Compound	Space group	Case	Method	Result
Ca3MgPd3	No. 63	-	DFT (r2SCAN)	field gradient Vzz (Mg) 2.56 ×10²¹ V/m²; field gradient's asymmetry (Mg) 0.68; quadrupole coupling size (Mg) 12.3 MHz; highest NQR line (Mg) 3.43 MHz
Am2TiO4	No. 139	-	r2SCAN+U	electrons per atom (filled shells, Am 6d) 1.0; band centre from the Fermi level (filled shells, Am 6d) -5.28 eV; electrons per atom (filled shells, Am 5f) 6.7; band centre from the Fermi level (filled shells, Am 5f) -0.49 eV; electrons per atom (filled shells, Ti 3d) 2.0; band centre from the Fermi level (filled shells, Ti 3d) -5.45 eV
Sr2Rh2Cu15	No. 166	-	DFT (r2SCAN)	resistivity times mean free path along worst axis 20.0 ×10⁻¹⁶ Ω m²
K2Ce2PuSe6	No. 12	-	r2SCAN+rVV10	magnetic moment 0.00 μB per atom
Fr2PtI6	No. 225	-	r2SCAN+rVV10	field gradient Vzz (Fr) 0.00 ×10²¹ V/m²; field gradient Vzz (Pt) 0.00 ×10²¹ V/m²; field gradient Vzz (I) 82.6 ×10²¹ V/m²; field gradient's asymmetry (I) 0.00; quadrupole coupling size (I) 1375 MHz; highest NQR line (I) 412 MHz
Fe3Ni6Zn	No. 11	-	DFT (r2SCAN)	magnetisation 1.29 T; spin polarisation at Fermi level -50 %
orthorhombic potassium niobate	-	-	DFT (r2SCAN)	electrons per atom (filled shells, K 3p) 6.0; band centre from the valence band top (filled shells, K 3p) -11.17 eV; electrons per atom (filled shells, Nb 4d) 2.6; band centre from the valence band top (filled shells, Nb 4d) -3.54 eV; electrons per atom (filled shells, O 2p) 4.9; band centre from the valence band top (filled shells, O 2p) -2.20 eV
Na3Pb2US6	No. 12	-	DFT (r2SCAN)	formation energy -1.30 eV per atom
SrEuAg2Te2F2	No. 99	recoil-free γ-ray resonance absorption by europium-151	DFT (r2SCAN)	isomer shift against EuF3 (Eu) -14.1 mm/s; quadrupole coupling (Eu) 10.33 mm/s; field gradient Vzz (Eu) 8.22 ×10²¹ V/m²; field gradient's asymmetry (Eu) 0.00
K8Bi2Se	No. 71	-	hybrid DFT (HSE06)	computed band gap 0.69 eV
Sc6InGa5	No. 71	-	DFT (r2SCAN)	reflectance (450 nm) 57 %; reflectance (550 nm) 58 %; reflectance (633 nm) 59 %; reflectance (650 nm) 59 %
La4Cu6MnS10	No. 2	-	r2SCAN shifted to the HSE06 gap	refractive index at long wavelengths 2.77; electronic permittivity 7.68; refractive index at 589 nm 3.03; birefringence at long wavelengths 0.068; birefringence at 589 nm 0.102; onset of direct absorption at 1 per μm 2.74 eV
LaIr2In5	No. 71	-	DFT (r2SCAN)	mean Bader basin volume (La) 24.3 Å³; mean Bader basin volume (Ir) 25.7 Å³; mean Bader basin volume (In) 21.0 Å³
CaRu2Si2	I4/mmm	-	DFT (r2SCAN)	states at the Fermi level 0.29 per eV per atom
RuW2Te4	No. 1	-	r2SCAN+rVV10 shifted to the HSE06 gap	refractive index at 589 nm (at 40° from c) 3.74; refractive index at 589 nm (at 37° from a) 4.02; refractive index at 589 nm (at 50° from c) 4.22
Ti2InC	No. 166	-	DFT (r2SCAN)	unscreened plasma energy of free electrons 3.67 eV; least unscreened plasma energy over polarisations 2.14 eV; lowest plasmon 15.10 eV; sunlight absorbed by an opaque piece 47 %; daylight through a 10 nm film 21 %; width of hyperbolic range 0.00 eV
La4SbAs2	Cmcm	-	r2SCAN+rVV10	band centre from the Fermi level (filled shells, Sb 5p) -2.42 eV; electrons per atom (filled shells, As 4s) 1.4; band centre from the Fermi level (filled shells, As 4s) -10.49 eV; electrons per atom (filled shells, As 4p) 3.7; band centre from the Fermi level (filled shells, As 4p) -2.61 eV
Zr2MnFe3	No. 194	-	r2SCAN+SOC	magnetic anisotropy constant 0.97 MJ/m³; magnetic anisotropy energy 0.14 meV per magnetic atom; magnetic anisotropy field 2.6 T; magnetic hardness parameter 1.18; bound on the energy product 173 kJ/m³; spin magnetisation 0.93 T
RbCu2Br3	No. 63	-	r2SCAN+rVV10	field gradient Vzz (Rb) 2.68 ×10²¹ V/m²; field gradient's asymmetry (Rb) 0.43; quadrupole coupling size (Rb) 8.64 MHz; highest NQR line (Rb) 4.45 MHz; field gradient Vzz (Cu) 2.85 ×10²¹ V/m²; field gradient's asymmetry (Cu) 0.85
ScPSe3S	P-1	-	r2SCAN+rVV10 shifted to the HSE06 gap	refractive index at long wavelengths 2.60; electronic permittivity 6.78; refractive index at 589 nm 2.93; birefringence at long wavelengths 0.316; birefringence at 589 nm 0.476; onset of direct absorption at 1 per μm 2.13 eV
ZnMn2S4	Fd-3m	-	DFT (r2SCAN)	mean Bader charge (Zn) 0.96 e; mean Bader charge (Mn) 1.36 e; mean Bader charge (S) -0.92 e
Hg2P2O7·2H2O	P-1	-	DFT (r2SCAN)	energy above hull 5 meV/atom; cohesive energy 3.97 eV/atom; density 5.34 g/cm³; formation energy with spin-orbit coupling -1.463 eV/atom
MnRh6Ir	No. 123	-	DFT (r2SCAN)	mean Bader basin volume (Mn) 10.0 Å³; mean Bader basin volume (Rh) 14.2 Å³; mean Bader basin volume (Ir) 15.2 Å³
Li8Fe4O11	No. 1	-	r2SCAN+U	electron effective mass 21.00 electron masses
Pd2RhTe6	No. 12	-	r2SCAN+rVV10	width of hyperbolic range 0.00 eV; mean interband ε2 from 800 to 2500 nm 44
CsHIF7	No. 2	-	DFT (r2SCAN)	electron effective mass 7.70 electron masses
ordered Cs0.5Rb0.125K0.375F	No. 166	-	DFT (r2SCAN)	electron density of states mass 0.48 m_e; effective density of conduction states at 300 K 8.3e+18 per cm³; distance to the next conduction band 0.13 eV; hole mass 5.1 m_e; hole density of states mass 9.1 m_e; effective density of valence states at 300 K 6.9e+20 per cm³
germanium tetrabromide	No. 14	-	r2SCAN+rVV10	field gradient Vzz (Ge) -0.195 ×10²¹ V/m²; field gradient's asymmetry (Ge) 0.66; quadrupole coupling size (Ge) 0.923 MHz; highest NQR line (Ge) 0.148 MHz
LaGa3	No. 194	-	DFT (r2SCAN)	states at the Fermi level per eV per atom of its element (La 5d) 0.42; states at the Fermi level per eV per atom of its element (La 4f) 0.077; states at the Fermi level per eV per atom of its element (Ga 4s) 0.025; states at the Fermi level per eV per atom of its element (Ga 4p) 0.20
Pd4Au5	No. 71	-	DFT (r2SCAN)	colour CIELAB (L*) 81; colour CIELAB (a*) 1; colour CIELAB (b*) 5; colour CIELAB (C*) 5
pyrochlore Gd2Mn2O7	-	-	r2SCAN+U	field gradient Vzz (Gd) -26.5 ×10²¹ V/m²; field gradient's asymmetry (Gd) 0.00; quadrupole coupling size (Gd) 815 MHz; highest NQR line (Gd) 407 MHz; field gradient Vzz (Mn) 2.27 ×10²¹ V/m²; field gradient's asymmetry (Mn) 0.00
La3Pd2PtIn3	No. 189	-	DFT (r2SCAN)	quadrupole coupling size (Pd) 258 MHz; highest NQR line (Pd) 77.3 MHz; field gradient Vzz (In) 1.54 ×10²¹ V/m²; field gradient's asymmetry (In) 0.12; quadrupole coupling size (In) 28.7 MHz; highest NQR line (In) 4.77 MHz